Relaxed structures from a DFT study of Ga on As's site next to S on As's site in GaAs (F-43m)

They can include metastable forms, forms that only their symmetry keeps from distorting, and reference structures, such as a clean host or a free molecule. Many lattices were held, and may come from another functional. Learned potentials proposed many of the starting structures, and made any amorphous part.

A supercell with the defect (106 As, 109 Ga and 1 S atoms, net moment 1 μB), relaxed in HSE06:
216
Lattice="0 0 -17.0037 17.0042 0 0 0 -17.0043 0" pbc="T T T"
Ga 2.828 -8.489 -16.999
Ga 0.017 -5.684 -16.976
Ga 14.163 -2.834 -17.001
Ga 5.654 -0.002 -16.996
As 1.441 -15.573 -15.582
As 7.086 -15.588 -15.587
As 12.764 -15.595 -15.597
As 9.924 -12.757 -15.588
As 15.592 -12.757 -15.592
As 4.258 -12.741 -15.582
As 1.418 -9.919 -15.588
As 7.091 -9.918 -15.583
As 12.752 -9.925 -15.585
As 4.256 -7.088 -15.584
As 9.921 -7.087 -15.582
As 15.571 -7.083 -15.591
As 1.435 -4.269 -15.576
As 7.087 -4.255 -15.584
As 12.762 -4.267 -15.597
As 4.282 -1.444 -15.562
As 9.92 -1.42 -15.59
As 15.637 -1.434 -15.634
Ga 0.009 -14.165 -14.168
Ga 5.672 -14.171 -14.169
Ga 11.342 -14.176 -14.173
Ga 2.841 -11.33 -14.165
Ga 8.506 -11.34 -14.169
Ga 14.174 -11.342 -14.172
Ga 0.007 -8.502 -14.17
Ga 5.671 -8.504 -14.167
Ga 11.338 -8.505 -14.169
Ga 2.825 -5.697 -14.158
Ga 8.503 -5.667 -14.169
Ga 14.173 -5.669 -14.155
Ga 0.019 -2.85 -14.173
Ga 5.689 -2.832 -14.15
Ga 11.341 -2.83 -14.177
Ga 2.856 -0.015 -14.18
Ga 8.503 0.001 -14.169
Ga 14.183 -0.019 -14.196
As 4.254 -15.591 -12.753
As 9.923 -15.588 -12.755
As 15.596 -15.602 -12.77
As 7.092 -12.754 -12.752
As 12.756 -12.757 -12.756
As 9.92 -9.92 -12.752
As 15.587 -9.919 -12.759
As 7.086 -7.084 -12.751
As 12.752 -7.092 -12.752
As 4.249 -4.256 -12.757
As 9.928 -4.252 -12.757
As 15.594 -4.249 -12.751
As 1.423 -1.419 -12.758
As 12.762 -1.42 -12.761
As 1.424 -12.748 -12.749
As 4.255 -9.916 -12.745
As 1.415 -7.102 -12.735
As 7.103 -1.418 -12.738
Ga 2.839 -14.173 -11.334
Ga 8.505 -14.172 -11.336
Ga 14.175 -14.179 -11.346
Ga 0.001 -11.337 -11.337
Ga 5.671 -11.34 -11.333
Ga 11.338 -11.339 -11.338
Ga 2.837 -8.508 -11.323
Ga 8.502 -8.503 -11.335
Ga 14.172 -8.505 -11.337
Ga 0.004 -5.669 -11.332
Ga 5.666 -5.667 -11.334
Ga 11.336 -5.669 -11.336
Ga 2.838 -2.838 -11.339
Ga 8.51 -2.835 -11.329
Ga 14.173 -2.835 -11.334
Ga 0.006 -0.006 -11.34
Ga 5.67 -0.002 -11.334
Ga 11.341 0.001 -11.34
As 1.418 -15.589 -9.92
As 7.085 -15.586 -9.919
As 12.757 -15.589 -9.924
As 4.253 -12.755 -9.913
As 9.92 -12.753 -9.92
As 15.587 -12.758 -9.923
As 1.417 -9.923 -9.92
As 7.085 -9.919 -9.918
As 12.753 -9.92 -9.921
As 4.252 -7.082 -9.912
As 9.919 -7.084 -9.919
As 15.585 -7.086 -9.924
As 7.084 -4.251 -9.914
As 12.75 -4.251 -9.923
As 1.418 -4.25 -9.918
As 4.25 -1.418 -9.918
As 9.921 -1.417 -9.921
As 15.588 -1.417 -9.921
Ga -0.001 -14.176 -8.5
Ga 5.668 -14.174 -8.499
Ga 11.337 -14.172 -8.506
Ga 2.835 -11.333 -8.506
Ga 8.501 -11.338 -8.502
Ga 14.171 -11.337 -8.504
Ga 5.669 -8.501 -8.499
Ga 11.335 -8.504 -8.503
Ga 17.002 -8.505 -8.508
Ga 2.835 -5.662 -8.494
Ga 8.502 -5.669 -8.496
Ga 14.17 -5.669 -8.508
Ga 0.003 -2.832 -8.5
Ga 5.66 -2.835 -8.492
Ga 11.328 -2.836 -8.509
Ga 2.833 -0.003 -8.496
Ga 8.498 0 -8.501
Ga 14.172 0.001 -8.503
As 4.25 -15.587 -7.082
As 9.918 -15.585 -7.087
As 15.588 -15.595 -7.078
As 7.084 -12.753 -7.085
As 12.752 -12.754 -7.092
As 1.412 -12.74 -7.099
As 4.252 -9.918 -7.085
As 9.918 -9.919 -7.085
As 15.582 -9.911 -7.083
As 1.416 -7.093 -7.093
As 7.081 -7.081 -7.081
As 12.752 -7.083 -7.087
As 9.922 -4.251 -7.078
As 15.584 -4.254 -7.094
As 4.235 -4.24 -7.063
As 1.414 -1.418 -7.077
As 7.077 -1.415 -7.078
As 12.735 -1.414 -7.104
Ga 2.828 -14.154 -5.683
Ga 8.498 -14.173 -5.668
Ga 14.17 -14.171 -5.673
Ga 5.667 -11.335 -5.667
Ga 11.334 -11.339 -5.672
Ga 17.002 -11.33 -5.674
Ga 2.836 -8.499 -5.668
Ga 8.499 -8.501 -5.669
Ga 14.163 -8.494 -5.664
Ga 0.008 -5.668 -5.684
Ga 5.662 -5.662 -5.663
Ga 11.339 -5.674 -5.662
Ga 8.494 -2.836 -5.665
Ga 14.154 -2.828 -5.702
Ga 11.331 0.001 -5.673
Ga 2.814 -2.823 -5.628
Ga 0 -0.01 -5.647
Ga 5.649 -0.008 -5.648
As 1.421 -15.56 -4.274
As 12.746 -15.586 -4.258
As 4.252 -12.751 -4.252
As 9.913 -12.753 -4.253
As 15.581 -12.741 -4.261
As 1.418 -9.918 -4.253
As 7.084 -9.917 -4.251
As 12.748 -9.914 -4.254
As 9.915 -7.082 -4.251
As 15.554 -1.456 -4.268
As 9.915 -1.415 -4.253
As 7.082 -15.587 -4.249
As 4.245 -7.078 -4.247
As 15.6 -7.075 -4.243
As 1.366 -4.256 -4.237
As 7.072 -4.242 -4.246
As 12.76 -4.241 -4.247
As 4.213 -1.389 -4.212
Ga 0.003 -14.157 -2.858
Ga 14.18 -0.001 -2.863
Ga 2.751 -16.964 -2.76
Ga 5.681 -14.156 -2.828
Ga 11.332 -14.172 -2.838
Ga 2.836 -11.336 -2.834
Ga 8.508 -11.328 -2.835
Ga 14.166 -11.334 -2.841
Ga 0 -8.511 -2.833
Ga 5.666 -8.498 -2.835
Ga 11.333 -8.5 -2.843
Ga 8.491 -5.665 -2.836
Ga 14.139 -5.7 -2.843
Ga 2.84 -5.636 -2.837
Ga 5.639 -2.831 -2.824
Ga 11.323 -2.837 -2.837
Ga 16.998 -2.787 -2.768
Ga 8.494 -0.003 -2.83
As 4.271 -15.565 -1.423
As 9.926 -15.595 -1.419
As 15.569 -15.56 -1.444
As 1.419 -12.754 -1.419
As 7.1 -12.739 -1.414
As 12.745 -12.746 -1.426
As 4.243 -9.908 -1.417
As 9.929 -9.916 -1.419
As 15.587 -9.926 -1.419
As 1.407 -7.068 -1.435
As 7.095 -7.096 -1.416
As 12.748 -7.091 -1.4
As 4.263 -4.265 -1.387
S 15.529 -4.317 -1.405
As 9.911 -4.249 -1.418
Ga 1.441 -1.486 -1.393
As 7.075 -1.417 -1.416
As 12.771 -1.432 -1.442
Ga 0.011 -16.924 -0.034
Ga 2.857 -14.161 -0.003
Ga 8.506 -14.175 0.002
Ga 14.161 -14.157 -0.01
Ga 0.006 -11.341 -0.003
Ga 5.671 -11.327 0.001
Ga 11.334 -11.337 -0.002
Ga 8.509 -8.507 -0.001
Ga 14.17 -8.519 0
Ga 5.681 -5.681 -0.005
Ga 11.321 -5.668 -0.001
Ga 2.826 -2.81 -0.001
Ga 8.49 -2.832 0
Ga 11.347 -0.013 -0.001
